First-principles data

At the HSE (33% exact exchange) with charged-cell correction level, ZnO, doped with 10^16.5 cm⁻³ Li, grown at 1200 °C with anion share 0.85 and 10^0 bar of hydrogen, annealed at 950 °C (remark: hydrogen from H2 or its compound with the anion, whichever gives it the lower chemical potential) shows an acceptor level of 0.499 eV.

According to VASP (PBEsol with hybrid band edges), MgTe with 50% ZnTe, doped with 10^18.3 cm⁻³ Li, grown at 1000 °C with anion share 0.75 and 10^0 bar of hydrogen, annealed at 450 °C has an acceptor level of 0.126 eV and a supersaturation of -0.584 eV.

According to HSE (33% exact exchange) with charged-cell correction, GaP with 26% GaAs, doped with 10^17.18 cm⁻³ Be, grown at 900 °C with anion share 0.15 has an acceptor level of 0.0343 eV.

At the VASP (PBEsol with hybrid band edges) level, Mg/In co-doped cubic GaN (10^15.7 cm⁻³ Mg, 10^19 cm⁻³ In) annealed at 850 °C after growth at 900 °C, anion share 1 and a hydrogen pressure of 10^0 bar (remark: hydrogen from H2 or its compound with the anion, whichever gives it the lower chemical potential) shows an acceptor level of 0.127 eV.

According to HSE06 with charged-cell correction, gallium-doped 4H-SiC with a doping concentration of 10^20.23 cm⁻³, grown at 2200 °C and anion share 1 has an acceptor level of 0.312 eV.

According to HSE06 with charged-cell correction, WS2, doped with 10^20.23 cm⁻³ Ta, grown at 900 °C with anion share 0.3 and 10^−3.5 bar of hydrogen, annealed at 425 °C (remark: hydrogen from H2 or its compound with the anion, whichever gives it the lower chemical potential) has an acceptor level of 0.189 eV.

According to VASP (PBEsol with hybrid band edges), zinc-doped GaN containing 32 mol% AlN, with a dopant concentration of 10^15.5 cm⁻³, after growth in 10^−6 bar of hydrogen at 800 °C and anion share 0.9 (remark: hydrogen from H2 or its compound with the anion, whichever gives it the lower chemical potential) has an acceptor level of 1.02 eV.

At the VASP (PBEsol) level, CuGaSe2 grown at 370 °C (anion share 1, Cu share 0.9) with Be at a doping level of 10^15 cm⁻³ shows an acceptor level of 0.0408 eV.

According to HSE (33% exact exchange) with charged-cell correction, GeO2 doped to 10^16.3 cm⁻³ with gallium, grown at 600 °C in 10^−5 bar of hydrogen with the anion chemical potential a fraction 1 of the way from the anion-poor to the anion-rich limit, and subsequently annealed at 600 °C (remark: hydrogen from H2 or its compound with the anion, whichever gives it the lower chemical potential) has an acceptor level of 0.682 eV.

According to HSE06 with PBEsol spin-orbit and vibrational shifts, Cu2O grown at 900 °C (anion share 0.62) with Na at a doping level of 10^17.1 cm⁻³ has an acceptor level of 0.145 eV.

At the HSE06 with charged-cell correction level, 4H-SiC, doped with 10^19.6 cm⁻³ Al, grown at 1700 °C with anion share 0.8 shows an acceptor level of 0.213 eV.

At the VASP (PBEsol) level, 5% AlN-alloyed GaN:Mg (N_Mg = 10^16.3 cm⁻³, T_growth = 1050 °C, anion share = 1) shows an acceptor level of 0.219 eV.